1. ZrTi₃Si₄ [Pmmm, orthorhombic]: WC DOS within ~0.4 eV of EF 0.583 states/eV per atom
2. MnTiSe₃ [P1, triclinic], neutral titanium vacancy, 30-atom simulation cell: r²SCAN+rVV10 DOS within ~0.4 eV of EF 0.363 states/eV per atom, spin polarization P close to the Fermi level -4.67 %, total magnetic moment per cell 0.877 Bohr magnetons, maximum local spin moment 3.961 Bohr magnetons
3. CaPd₂As₂ [I4/mmm, tetragonal], neutral antisite arsenic on the palladium sublattice, 25-atom simulation cell: MS2 DOS within ~0.4 eV of EF 0.358 states/eV per atom
4. TaSTe [I4̄m2, tetragonal]: DFT-r2SCAN DOS within ~0.4 eV of EF 0.567 states/eV per atom
5. Ta₂NbGe₆ [C222, orthorhombic]: DFT-PBE DOS within ~0.4 eV of EF 0.346 states/eV per atom
6. MnCo [Pm3̄m, cubic], platinum-for-cobalt substitution, sublattice concentration 1/16: DFT-PBEsol DOS within ~0.4 eV of EF 0.845 states/eV per atom, spin polarization P close to the Fermi level 72.62 %, total magnetic moment per cell 64.96 Bohr magnetons, maximum local spin moment 2.835 Bohr magnetons
7. PtAgCuIn [Pmmm]: DFT-PBE DOS within ~0.4 eV of EF 0.365 states/eV per atom
8. CsCd4As3 [R-3m]: r²SCAN+SOC DOS within ~0.4 eV of EF 0.064 states/eV per atom